r2SCAN+rVV10//rev-vdW-DF2 gives the Mo(321) surface with adsorbed single Mo atoms (1.11 nm² of surface per periodic cell) (remark: not checked against measurements) a mean formation energy per adsorbate (0.9 per nm², against Mo(s)) of 0.58 eV, a mean formation energy per adsorbate (5.4 per nm², against Mo(s)) of -0.03 eV, a mean formation energy per adsorbate (10.8 per nm², against Mo(s)) of 0.00 eV and a mean formation energy per adsorbate (16.2 per nm², against Mo(s)) of 0.00 eV.
r2SCAN+rVV10//rev-vdW-DF2 gives I-covered Pt(111) surface (atomic I adlayer) (1.29 nm² of surface per periodic cell) a mean formation energy per adsorbate (5.4 per nm², against I2(g)) of -1.78 eV, a mean formation energy per adsorbate (6.2 per nm², against I2(g)) of -1.66 eV and a mean formation energy per adsorbate (7.0 per nm², against I2(g)) of -1.59 eV.
r2SCAN+rVV10//rev-vdW-DF2 gives an adlayer of NH2 on Mo/Si-terminated tetragonal MoSi2(110) (1.25 nm² cell) (remark: not checked against measurements; the surface itself rearranges; at best metastable in rev-vdW-DF2; lies above a mixture of thinner and denser layers in rev-vdW-DF2) a mean formation energy per adsorbate (13.6 per nm², against NH3(g) and H2(g)) of -0.14 eV.
optB88-vdW//rev-vdW-DF2 predicts that a layer of O* adatoms on Si-terminated TiSi(210) (axis convention b < c < a) (0.97 nm² of surface per periodic cell) (remark: not checked against measurements; the surface itself rearranges; at best metastable in rev-vdW-DF2; lies above a mixture of thinner and denser layers in rev-vdW-DF2; may be far too high, as forms that rebuild the surface were set aside) has a mean formation energy per adsorbate (17.4 per nm², against O2(g)) of -3.82 eV.
rev-vdW-DF2 predicts that an adlayer of Cp on Ni/Si-terminated NiSi(111) (1.54 nm² cell) (remark: not checked against measurements; a forced packing, past saturation) has a mean formation energy per adsorbate (4.5 per nm², against CH4(g) and H2(g)) of 5.41 eV and a mean formation energy per adsorbate (5.2 per nm², against CH4(g) and H2(g)) of 5.78 eV.
r2SCAN+rVV10//rev-vdW-DF2 predicts that an adlayer of atomic Ti on Si/Ti-terminated C54-TiSi2(131) (axes a < b < c) (1.11 nm² cell) (remark: not checked against measurements; the surface itself rearranges; lies above a mixture of thinner and denser layers in rev-vdW-DF2; may include the slab's own magnetism) has a mean formation energy per adsorbate (3.6 per nm², against Ti(s)) of 0.32 eV.
RPBE//rev-vdW-DF2 gives an adlayer of CH3CH(CH2)CH3 on Al/Rh-terminated RhAl(110) (1.01 nm² cell) (remark: not checked against measurements) a mean formation energy per adsorbate (1.0 per nm², against CH4(g) and H2(g)) of 3.58 eV, a mean formation energy per adsorbate (3.0 per nm², against CH4(g) and H2(g)) of 3.65 eV, a mean formation energy per adsorbate (4.0 per nm², against CH4(g) and H2(g)) of 3.74 eV, a mean formation energy per adsorbate (4.9 per nm², against CH4(g) and H2(g)) of 4.25 eV and a mean formation energy per adsorbate (5.9 per nm², against CH4(g) and H2(g)) of 4.99 eV.
rev-vdW-DF2 predicts that the NH2(ads) layer on ScSi(010) (Sc/Si-term., c < a < b) (1.16 nm² of surface per periodic cell) (remark: not checked against measurements; the surface itself rearranges; may be far too high, as forms that rebuild the surface were set aside) has a mean formation energy per adsorbate (12.0 per nm², against NH3(g) and H2(g)) of -0.69 eV, a mean formation energy per adsorbate (12.9 per nm², against NH3(g) and H2(g)) of -0.62 eV and a mean formation energy per adsorbate (13.8 per nm², against NH3(g) and H2(g)) of -0.53 eV.
rev-vdW-DF2 predicts that an adlayer of CH3C on Al/Ir-terminated IrAl(110) (1.02 nm² cell) (remark: not checked against measurements) has a mean formation energy per adsorbate (9.8 per nm², against CH4(g) and H2(g)) of 2.53 eV.
RPBE//rev-vdW-DF2 gives an atomic Cl overlayer on Ni-terminated δ-Ni2Si(100), with axes b < a < c (1.05 nm² of surface per periodic cell) (remark: not checked against measurements) a mean formation energy per adsorbate (1.0 per nm², against Cl2(g)) of -1.78 eV, a mean formation energy per adsorbate (1.9 per nm², against Cl2(g)) of -1.74 eV, a mean formation energy per adsorbate (3.8 per nm², against Cl2(g)) of -1.65 eV, a mean formation energy per adsorbate (5.7 per nm², against Cl2(g)) of -1.56 eV, a mean formation energy per adsorbate (7.6 per nm², against Cl2(g)) of -1.50 eV and a mean formation energy per adsorbate (8.6 per nm², against Cl2(g)) of -1.30 eV.
RPBE//rev-vdW-DF2 gives an adlayer of N(CH3)2 on the Si-terminated (110) surface of Mo3Si (1.35 nm² of surface per periodic cell) (remark: not checked against measurements) a mean formation energy per adsorbate (0.7 per nm², against CH4(g), NH3(g) and H2(g)) of 2.15 eV, a mean formation energy per adsorbate (1.5 per nm², against CH4(g), NH3(g) and H2(g)) of 2.16 eV, a mean formation energy per adsorbate (2.2 per nm², against CH4(g), NH3(g) and H2(g)) of 2.18 eV, a mean formation energy per adsorbate (3.0 per nm², against CH4(g), NH3(g) and H2(g)) of 2.19 eV, a mean formation energy per adsorbate (3.7 per nm², against CH4(g), NH3(g) and H2(g)) of 2.35 eV and a mean formation energy per adsorbate (4.4 per nm², against CH4(g), NH3(g) and H2(g)) of 2.49 eV.
rev-vdW-DF2 gives B-covered Ru(10-11) surface (atomic B adlayer) (0.93 nm² of surface per periodic cell) (remark: lies above a mixture of thinner and denser layers in rev-vdW-DF2) a mean formation energy per adsorbate (9.7 per nm², against BH3(g) and H2(g)) of -1.67 eV.
optB88-vdW//rev-vdW-DF2 gives SiH/Cu(111) (0.9 nm² of surface per periodic cell) a mean formation energy per adsorbate (1.1 per nm², against SiH4(g) and H2(g)) of 0.03 eV, a mean formation energy per adsorbate (4.4 per nm², against SiH4(g) and H2(g)) of -0.37 eV, a mean formation energy per adsorbate (6.7 per nm², against SiH4(g) and H2(g)) of -0.39 eV, a mean formation energy per adsorbate (8.9 per nm², against SiH4(g) and H2(g)) of -0.33 eV, a mean formation energy per adsorbate (11.1 per nm², against SiH4(g) and H2(g)) of -0.25 eV and a mean formation energy per adsorbate (13.3 per nm², against SiH4(g) and H2(g)) of -0.08 eV.
optB88-vdW//rev-vdW-DF2 predicts that an adlayer of NbCp on Si-terminated NbSi2(10-12) (1.53 nm² of surface per periodic cell) (remark: not checked against measurements; the program warned about an electronic state) has a mean formation energy per adsorbate (5.2 per nm², against Nb(s), CH4(g) and H2(g)) of 5.53 eV.
RPBE//rev-vdW-DF2 gives the CH3C* adlayer on ε-TaN(10-11) (N termination) (1.12 nm² of surface per periodic cell) (remark: not checked against measurements; the surface itself rearranges; at best metastable in rev-vdW-DF2; lies above a mixture of thinner and denser layers in rev-vdW-DF2) a mean formation energy per adsorbate (8.9 per nm², against CH4(g) and H2(g)) of 3.05 eV.
r2SCAN+rVV10//rev-vdW-DF2 predicts that an adlayer of TiCp on N/Ti-terminated TiN(100) (1.34 nm² of surface per periodic cell) (remark: not checked against measurements; at best metastable in rev-vdW-DF2; may be too high, as it was run without spin) has a mean formation energy per adsorbate (3.0 per nm², against Ti(s), CH4(g) and H2(g)) of 4.97 eV.